Calculated properties

ordered In0.5Ga0.5Te0.5Se0.5 (Ima2, no. 46), +2% strain applied along the [100] axis by DFT-r2SCAN → energy relative to the unstrained cell 2.200 meV/atom, uniaxial stress, positive in tension 1.241 GPa
Ag1 Na1 Se1 (P4/nmm, no. 129) by DFT (LDA) → volume 21.9 Å³/atom
ordered Sn0.5GeSi1.5N4 (Pm, no. 6), under biaxial strain of +2.4% in the (010) plane, other dimensions fixed by HSE06@PBE → calculated band gap 3.23 eV
Ge3Si3N8 (R-3m), +3.6% uniaxial strain along [1-100] by rSCAN → calculated band gap 1.99 eV
cesium iodide (CsI) (Fm-3m, no. 225), -3% equibiaxial strain in (001) by GW (G0W0 from PBE) → calculated smallest direct gap 6.014 eV; vs experiment: unstrained CsI (Pm-3m): band gap 6.4 eV
Ga3PAs2 (P3m1) by DFT-PBEsol → bulk modulus 74 GPa
In1 Li1 Mn2 O4 (Pmm2, no. 25) by SevenNet-0 (machine-learned potential) (remark: without LO-TO splitting) → top optical phonon 483 cm-1
titanium digermanide (TiGe2) (I4/mmm, no. 139) by DFT-PBEsol → density of states within about 0.2 eV of the Fermi level 0.870 states/eV per atom, mean Fermi velocity 4.339 10⁵ m/s, energy relative to the Fddd structure 173.6 meV/atom